{"compound": "rhombohedral AgBr3", "space_group": "R-3m, No. 166", "method": "r²SCAN+rVV10 shifted to the HSE06 gap", "long-wavelength refractive index": 2.55, "electronic contribution to the dielectric constant": 6.49, "optical constant n at 589 nm": 3.14, "birefringence Δn at long wavelengths": 1.537, "Δn(589 nm)": 2.584, "direct optical absorption onset E_onset at 1 μm⁻¹ [eV]": 1.72}
{"compound": "trigonal CsCeMo2O8", "space_group": "P-3m1, No. 164", "method": "r²SCAN+U shifted to the HSE06 gap", "long-wavelength refractive index": 1.72, "electronic contribution to the dielectric constant": 2.97, "optical constant n at 589 nm": 1.75, "birefringence Δn at long wavelengths": 0.037, "Δn(589 nm)": 0.039, "Abbe coefficient": 35}
{"compound": "monoclinic BiGaHfO5", "space_group": "C2/c, No. 15", "method": "r²SCAN shifted to the HSE06 gap with spin–orbit coupling", "long-wavelength refractive index": 2.22, "electronic contribution to the dielectric constant": 4.93, "optical constant n at 589 nm": 2.33, "birefringence Δn at long wavelengths": 0.109, "Δn(589 nm)": 0.118, "Abbe coefficient": 14}
{"compound": "AgFe2Mo3O12", "space_group": "P-1", "method": "r²SCAN+U shifted to the HSE06 gap", "long-wavelength refractive index": 2.21, "electronic contribution to the dielectric constant": 4.90, "optical constant n at 589 nm": 2.21, "birefringence Δn at long wavelengths": 0.117, "Δn(589 nm)": 0.169, "direct optical absorption onset E_onset at 1 μm⁻¹ [eV]": 1.23}
{"compound": "tetragonal Rb2PbP4O12", "space_group": "I-4, No. 82", "method": "r²SCAN shifted to the HSE06 gap", "long-wavelength refractive index": 1.62, "electronic contribution to the dielectric constant": 2.64, "optical constant n at 589 nm": 1.64, "birefringence Δn at long wavelengths": 0.020, "Δn(589 nm)": 0.022, "Abbe coefficient": 56}
{"compound": "Rb3CaGe2Cl9", "space_group": "P-3m1", "method": "r²SCAN+rVV10 shifted to the HSE06 gap", "long-wavelength refractive index": 1.92, "electronic contribution to the dielectric constant": 3.68, "optical constant n at 589 nm": 2.01, "birefringence Δn at long wavelengths": 0.009, "Δn(589 nm)": 0.014, "Abbe coefficient": 12}
{"compound": "orthorhombic NiFeGaO4", "space_group": "Imma, No. 74", "method": "r²SCAN+U shifted to the HSE06 gap", "long-wavelength refractive index": 2.10, "electronic contribution to the dielectric constant": 4.40, "optical constant n at 589 nm": 2.18, "birefringence Δn at long wavelengths": 0.098, "Δn(589 nm)": 0.131, "Abbe coefficient": 16}
{"compound": "Na3Ac2NpTe6", "space_group": "C2/m", "method": "r²SCAN+rVV10 shifted to the HSE06 gap", "long-wavelength refractive index": 2.48, "electronic contribution to the dielectric constant": 6.16, "optical constant n at 589 nm": 2.75, "birefringence Δn at long wavelengths": 0.153, "Δn(589 nm)": 0.299, "direct optical absorption onset E_onset at 1 μm⁻¹ [eV]": 2.30}
{"compound": "monoclinic Ag3Cr3TiS8", "space_group": "Cm, No. 8", "method": "r²SCAN shifted to the HSE06 gap", "long-wavelength refractive index": 3.01, "electronic contribution to the dielectric constant": 9.06, "optical constant n at 589 nm": 3.66, "birefringence Δn at long wavelengths": 0.160, "Δn(589 nm)": 0.100, "direct optical absorption onset E_onset at 1 μm⁻¹ [eV]": 1.63}
{"compound": "monoclinic NaPdF4", "space_group": "P2_1/c, No. 14", "method": "r²SCAN shifted to the HSE06 gap", "long-wavelength refractive index": 1.79, "electronic contribution to the dielectric constant": 3.21, "optical constant n at 589 nm": 1.92, "birefringence Δn at long wavelengths": 0.185, "Δn(589 nm)": 0.331, "direct optical absorption onset E_onset at 1 μm⁻¹ [eV]": 2.74}
{"compound": "monoclinic C15H7NO3", "space_group": "P2_1, No. 4", "method": "r²SCAN+rVV10 shifted to the HSE06 gap", "long-wavelength refractive index": 2.12, "electronic contribution to the dielectric constant": 4.49, "optical constant n at 589 nm": 3.08, "birefringence Δn at long wavelengths": 0.556, "Δn(589 nm)": 2.206, "direct optical absorption onset E_onset at 1 μm⁻¹ [eV]": 2.12}
{"compound": "tetragonal Rb3K(O2)4", "space_group": "I-42m, No. 121", "method": "r²SCAN shifted to the HSE06 gap", "long-wavelength refractive index": 1.48, "electronic contribution to the dielectric constant": 2.20, "optical constant n at 589 nm": 1.53, "birefringence Δn at long wavelengths": 0.071, "Δn(589 nm)": 0.070, "direct optical absorption onset E_onset at 1 μm⁻¹ [eV]": 2.61}
{"compound": "tetragonal NaSrRuO4", "space_group": "I4mm, No. 107", "method": "r²SCAN shifted to the HSE06 gap", "long-wavelength refractive index": 2.46, "electronic contribution to the dielectric constant": 6.04, "optical constant n at 589 nm": 2.81, "birefringence Δn at long wavelengths": 0.128, "Δn(589 nm)": 0.346, "direct optical absorption onset E_onset at 1 μm⁻¹ [eV]": 2.52}
{"compound": "monoclinic K2HfBr6", "space_group": "P2_1/c, No. 14", "method": "r²SCAN+rVV10 shifted to the HSE06 gap", "long-wavelength refractive index": 1.86, "electronic contribution to the dielectric constant": 3.47, "optical constant n at 589 nm": 1.92, "birefringence Δn at long wavelengths": 0.009, "Δn(589 nm)": 0.010, "Abbe coefficient": 22}
{"compound": "tetragonal CsCaSb", "space_group": "P4/nmm, No. 129", "method": "r²SCAN+rVV10 shifted to the HSE06 gap", "long-wavelength refractive index": 2.44, "electronic contribution to the dielectric constant": 5.94, "optical constant n at 589 nm": 2.82, "birefringence Δn at long wavelengths": 0.008, "Δn(589 nm)": 0.037, "direct optical absorption onset E_onset at 1 μm⁻¹ [eV]": 2.55}
{"compound": "orthorhombic MgMnF4", "space_group": "Cmmm, No. 65", "method": "r²SCAN+U shifted to the HSE06 gap", "long-wavelength refractive index": 1.44, "electronic contribution to the dielectric constant": 2.06, "optical constant n at 589 nm": 1.44, "birefringence Δn at long wavelengths": 0.019, "Δn(589 nm)": 0.020, "Abbe coefficient": 93, "measured": "MgMnF4 (phase not stated): refractive index 1.452 (at 589 nm, greatest principal value)"}
{"compound": "orthorhombic RbK2IrO2", "space_group": "Pnnm, No. 58", "method": "r²SCAN shifted to the HSE06 gap", "long-wavelength refractive index": 1.95, "electronic contribution to the dielectric constant": 3.79, "optical constant n at 589 nm": 2.05, "birefringence Δn at long wavelengths": 0.032, "Δn(589 nm)": 0.071, "Abbe coefficient": 10}
{"compound": "trigonal Ba3Te2S", "space_group": "P-3m1, No. 164", "method": "r²SCAN+rVV10 shifted to the HSE06 gap", "long-wavelength refractive index": 2.28, "electronic contribution to the dielectric constant": 5.18, "optical constant n at 589 nm": 2.46, "birefringence Δn at long wavelengths": 0.013, "Δn(589 nm)": 0.003, "direct optical absorption onset E_onset at 1 μm⁻¹ [eV]": 2.68}
{"compound": "CsGdCdS3", "space_group": "Cmcm", "method": "r²SCAN+rVV10 shifted to the HSE06 gap", "long-wavelength refractive index": 2.18, "electronic contribution to the dielectric constant": 4.74, "optical constant n at 589 nm": 2.27, "birefringence Δn at long wavelengths": 0.105, "Δn(589 nm)": 0.127, "Abbe coefficient": 17}
{"compound": "orthorhombic BaYb2O4", "space_group": "Pnma, No. 62", "method": "r²SCAN shifted to the HSE06 gap", "long-wavelength refractive index": 1.86, "electronic contribution to the dielectric constant": 3.48, "optical constant n at 589 nm": 1.89, "birefringence Δn at long wavelengths": 0.029, "Δn(589 nm)": 0.030, "Abbe coefficient": 56}
{"compound": "rhombohedral PuOCl", "space_group": "R-3m, No. 166", "method": "r²SCAN+rVV10 shifted to the HSE06 gap", "long-wavelength refractive index": 2.03, "electronic contribution to the dielectric constant": 4.13, "optical constant n at 589 nm": 2.12, "birefringence Δn at long wavelengths": 0.161, "Δn(589 nm)": 0.247, "Abbe coefficient": 11}
{"compound": "monoclinic RbMgUTe3", "space_group": "P2_1/m, No. 11", "method": "r²SCAN+rVV10 shifted to the HSE06 gap", "long-wavelength refractive index": 2.54, "electronic contribution to the dielectric constant": 6.47, "optical constant n at 589 nm": 2.22, "birefringence Δn at long wavelengths": 0.463, "Δn(589 nm)": 0.271, "direct optical absorption onset E_onset at 1 μm⁻¹ [eV]": 0.92}
{"compound": "orthorhombic NdOsH5", "space_group": "Cmcm, No. 63", "method": "r²SCAN shifted to the HSE06 gap", "long-wavelength refractive index": 2.69, "electronic contribution to the dielectric constant": 7.23, "optical constant n at 589 nm": 2.93, "birefringence Δn at long wavelengths": 0.252, "Δn(589 nm)": 0.509, "direct optical absorption onset E_onset at 1 μm⁻¹ [eV]": 2.55}
{"compound": "triclinic LiTiO(PO4)", "space_group": "P-1, No. 2", "method": "r²SCAN shifted to the HSE06 gap", "long-wavelength refractive index": 1.87, "electronic contribution to the dielectric constant": 3.49, "optical constant n at 589 nm": 1.91, "birefringence Δn at long wavelengths": 0.191, "Δn(589 nm)": 0.212, "Abbe coefficient": 30}